Simulation summary

fluorine substituting for oxygen in amorphous indium gallium zinc oxide (In:Ga:Zn = 1:1:2), at an O position whose bonds measured 1.79 and 1.85 Å to Ga and 1.94 Å to Zn before the defect was introduced | r2SCAN meta-GGA (remark: a learned potential made the glass; not checked against measurements; one site in one model) | ΔE for filling V_O with ½F2 (q = 0 → +1, EF = E_CBM, negative if favorable) -4.08 eV | ΔE for filling V_O with ½F2 (q = +2 → +1, EF = E_CBM, negative if favorable) -3.76 eV
fluorine substituting for oxygen in amorphous indium gallium zinc oxide (In:Ga:Zn = 1:4:1), EF at the CB minimum, chemical potentials set to half the F2 and O2 energies, oxygen site previously 1.91 Å from Ga, 1.92 Å from Zn and 2.44 Å from In | DD-PBE0 (remark: a learned potential made the glass; not checked against measurements; one site in one model) | formation energy at charge +1 -0.46 eV | formation energy at charge -1 -0.55 eV